Formula	Symmetry	Functional	Permittivity at 633 nm (ε1)	Permittivity at 633 nm (ε2)
ordered Pd3In0.75Al0.25	P4/mmm	r2SCAN	-9.9	32
TmNiGa2	Cmcm	r2SCAN	-3.0	25
IrAu8	I4/mmm	r2SCAN	-13	16
Ba2Ag3Sn6	P-62m	r2SCAN	-5.8	25
Nb14RuPd	Cmmm	r2SCAN	-11	28
La2Ag3Zn4Ga	P-4m2	r2SCAN	-8.6	13
NaCl-type PuSb	-	r2SCAN+rVV10	5.8	12
full-Heusler Rh2MnSb	Fm-3m	r2SCAN	6.3	13
Zr5Rh4Cu	P4/mmm	r2SCAN	-6.8	12
Y2Mg3Rh2	C2/m	r2SCAN	-4.3	16
antiperovskite Nd3PbN	-	r2SCAN+rVV10	1.4	15
Ti2NbV	F-43m	r2SCAN	2.5	17
La3Cu6Ga5	Immm	r2SCAN	-2.6	19
SrPt2InSi	P4/nmm	r2SCAN	-8.9	12
V2Mo2Al3	R-3m	r2SCAN	4.2	27
BaRh2Sn2	Fddd	r2SCAN	-0.05	10